hydrogenated amorphous silicon carbide (SiC:H) with 42% H (modelled as Si40C44H60), reaction Si-Si + H2 → Si-H + H-Si of one molecule with one Si-Si bond, at one 2.4 Å bond picked as typical, with the attacked Si bonded to 3 C and 1 Si, and the leaving Si to 1 H, 1 C and 2 Si at angles of 106°, 107° and 115° to the bond, in the product; r²SCAN+rVV10 (remark: the glass is a bond-switching model); distance from the attacked Si to the leaving Si: 3.34 Å; distance from the attacked Si to the molecule's attacking H: 1.49 Å; distance from the molecule's attacking H to the transferred H: 2.07 Å; distance from the leaving Si to the transferred H: 1.48 Å
(0001) face of 4H-SiC with each surface silicon capped by a single hydrogen atom, band of the Si-H stretch of SiH bonded to three C (the lower in wavenumber of 2 such; 2 modes per cell) at the reacting site after the step Si-H* + HfCl4 → Si-HfCl3* + HCl, 1.0 nm² cell; r²SCAN+rVV10 (remark: the product may have lower forms); harmonic wavenumber of the band's lowest mode: 1987 cm-1; harmonic wavenumber of the band's highest mode: 2007 cm-1; harmonic wavenumber (as seen by a field normal to the surface): 2005 cm-1; harmonic wavenumber (as seen by a field parallel to the surface): 1999 cm-1
CoSi (cobalt monosilicide) [No. 198], Al(Co) center; DFT-r2SCAN; relaxation volume (216-site supercell): 6.7 Å³; distance from the defect atom to the nearest Si atom: 2.44 Å; Bader charge of the Al defect atom: 2.26 e
adsorbate-free InN(11-20), reaction Ga (adatom) + In (top layer) → Ga (top layer) + In (adatom) (an adatom's exchange into the top layer), 1.40 nm² cell; transition-state theory on rev-vdW-DF2//r²SCAN+rVV10 (remark: not checked against measurements); log10 of the rate constant of crossing the barrier in s⁻¹ (from an intermediate, 400 °C): 4.4; log10 of the rate constant of crossing the barrier in s⁻¹ (from an intermediate, 550 °C): 5.9; log10 of the rate constant of crossing the barrier in s⁻¹ (from an intermediate, 700 °C): 6.9
LiNbO3-type lithium tantalate, Cu(Li) center; DFT-r2SCAN; distance from the Cu atom to its nearest neighbour, O (charge +4): 1.91 Å; displacement of the Cu atom from the lattice site (charge +4): 0.30 Å; distance from the Cu atom to its nearest neighbour, O (charge +3): 1.90 Å; displacement of the Cu atom from the lattice site (charge +3): 0.25 Å; distance from the Cu atom to its nearest neighbour, O (charge +2): 2.01 Å; displacement of the Cu atom from the lattice site (charge +2): 0.22 Å
Si(100)-(2×1), with one H on each dimer atom, reaction Hf(NEtMe)4 → Hf(NEtMe)3* + NEtMe* (opening one of the surface's Si-Si bonds; Hf(NEtMe)4 = tetrakis(ethylmethylamido)hafnium), 1.18 nm² cell, gas at 10 Pa; transition-state theory on optB88-vdW//r²SCAN+rVV10 (remark: r2SCAN+rVV10 missed its lab check on sticking probabilities; crowded by its periodic images; the product can fall back, so it assumes a further step that takes 1 s; with estimated vibrations); log10 of the net rate per site in s⁻¹, ignoring competing reactions (150 °C): -10.4; log10 of the net rate per site in s⁻¹, ignoring competing reactions (250 °C): -11.5; log10 of the net rate per site in s⁻¹, ignoring competing reactions (350 °C): -12.2; log10 of the net rate per site in s⁻¹, ignoring competing reactions (450 °C): -12.7
amorphous oxide of Ga and Zn in the atomic ratio 1:2, Zn atom (bonded to 4 O; 3.90 Å from the defect) at an O vacancy (charge 0; the missing O was bonded to 1 Ga and 2 Zn; nearest metals Zn at 1.4 Å, Ga at 1.5 Å, Zn at 2.2 Å, Ga at 3.2 Å and Ga at 3.5 Å); LAK on r²SCAN geometries (remark: such values missed their lab check; a learned potential made the glass); quadrupole coupling C_Q of ⁶⁷Zn: 30.9 MHz
the gas-phase reaction Ir(thd)(chd) → Ir(thd) + chd, chd: 1,3-cyclohexadiene, thd: 2,2,6,6-tetramethyl-3,5-heptanedionato; PBE0-D3(BJ); shortest Ir-C distance to the leaving ligand in the reactant: 2.069 Å; longest Ir-C distance to the leaving ligand in the reactant: 2.103 Å; total Wiberg-Mayer bond order to the leaving ligand: 2.20; Bader charge on the leaving ligand in the reactant: -0.15 e; electronic dissociation energy to unrelaxed fragments: 640 kJ/mol
CoSi2 (cobalt disilicide) [No. 225], γ-line for a rigid shift of 1/2[1-10] on the (111) plane, between atomic planes 1.52 Å apart, under 3% tensile strain along the plane's normal, counting the work against that constant stress; DFT-r2SCAN (remark: not checked against measurements); unstable stacking fault energy (also relaxed sideways): 1716 mJ/m²; fraction of the slip at the energy's maximum (also relaxed sideways): 0.5
the gas-phase reaction HfCl4(py) → HfCl4 + pyridine, py: pyridine; PBE0-D3(BJ) (remark: not checked against measurements); bond dissociation enthalpy at 298 K: 93.2 kJ/mol; reaction entropy at 298 K and 1 bar: 153 J/(mol K)
near-interfacial Ge DB with three back bonds to Si in a stack of SiO2 on strain-relaxed (001) Si0.75Ge0.25, 0.6 Å into the Si0.75Ge0.25 from interface 2; DFT-r2SCAN (remark: one site in one model; the same calculation in HSE06 failed its lab check on Si and SiC); transition level above valence band of Si0.75Ge0.25 (0/-1): 0.46 eV
gas-phase ion-pair formation e⁻ + TaCl5(NCMe) → TaCl4(NCMe)⁺ + Cl⁻ + e⁻, NCMe: acetonitrile; B2GP-PLYP-D3(BJ)//ωB97X-D3(BJ) (remark: not checked against measurements); thermochemical threshold energy at 0 K: 6.52 eV